First-principles data

Q: What does derived from VASP (r2SCAN) and from the RPA on formation and cohesion (on r2SCAN's orbitals) give for hexagonal CaRu3B2 (space group P6/mmm, #191)?
A: The RPA–DFT formation energy discrepancy is 0.10 eV per atom.

Task: estimate the r2SCAN result for orthorhombic Zr2TiN (space group Immm, #71).
Answer: volumetric mass density 5.99 g cm⁻³, signed distance to the hull of all other phases (positive above) 31 meV atom⁻¹, cohesive energy 6.25 eV per atom and electronic density of states at the Fermi level N(EF) 0.60 per eV per atom

Q: What does r2SCAN+DMFT at 600 K with a fixed double counting, paramagnetic give for orthorhombic CrMnB2 (space group Amm2, #38)?
A: The energy gap from paramagnetic DMFT is 0.0 eV, the largest instantaneous local magnetic moment along one axis from DMFT is 2.17 μB and the largest screened local moment along one axis from paramagnetic DMFT is 1.16 μB.

Task: estimate the r2SCAN result for orthorhombic YMn2B6 (space group Immm, #71).
Answer: atomic volume 9.1 Å3/atom

Task: estimate the r2SCAN result for orthorhombic Ta5NiRu6 (123) (space group Immm, #71) (NM calculation).
Answer: surface energy per unit area 2.40 J/m^2

Task: estimate the r2SCAN result for tetragonal SrIr2GaSi (space group P4/nmm, #129).
Answer: volumetric mass density 10.48 g cm⁻³, signed distance to the hull of all other phases (positive above) 4 meV atom⁻¹, cohesive energy 5.54 eV per atom and electronic density of states at the Fermi level N(EF) 0.34 per eV per atom

Task: estimate the PBEsol+DMFT at 600 K with a fixed double counting, paramagnetic result for L10-ordered MnGa.
Answer: energy gap from paramagnetic DMFT 0.0 eV, largest instantaneous local magnetic moment along one axis from DMFT 3.22 μB and long-time local moment from DMFT 2.91 μB

Task: estimate the r2SCAN+U result for tetragonal strontium nickel molybdate (Sr2NiMoO6) (space group I4/m, #87).
Answer: volumetric mass density 5.80 g cm⁻³ and signed distance to the hull of all other phases (positive above) -21 meV atom⁻¹

Q: What does r2SCAN+rVV10 give for the (11-20) surface of trigonal Te (space group P3121)?
A: The surface energy per unit area is 0.27 J/m^2.

Task: estimate the r2SCAN result for scheelite-type barium molybdate(VI) (space group I4_1/a, #88).
Answer: high-frequency dielectric constant ε∞ (r2SCAN) 3.38

Task: estimate the HSE06 with spin-orbit coupling result for orthorhombic hafnium pentatelluride (HfTe5) (space group Cmcm, #63).
Answer: spin–orbit lowering of the HSE06 gap Eg 0.00 eV and Eg (HSE06, no SOC) 0.00 eV

Q: What does r2SCAN+rVV10 give for triclinic hafnium zirconate (HfZrO4) (space group P-1, #2)?
A: The computed energy band gap is 4.31 eV.